DFT results

* ordered GeS0.125Se0.625Te0.25 in Pm, no. 6: PBE0@PBE computed minimum direct band gap 1.442 eV